Computed values

We ran LDA on NaSrHfNbO₆ (space group F4̄3m) (remark: doubtful: it includes the strain energy of another functional's geometry) and found that its ΔEf is -3.3 eV atom⁻¹.
When Li₂BaAsP (space group I4mm) is calculated with SCAN+rVV10, the ΔEf is -1.0 eV atom⁻¹.
When Zn₄SiGeO₈ (space group C2/m) is calculated with SevenNet-l3i5+D3(BJ) (machine-learned potential), the ΔEf is -1.8 eV atom⁻¹.
We ran r2SCAN+D3(BJ) on MgZrO3 (space group P4mm) and found that its ΔEf is -3.1 eV atom⁻¹.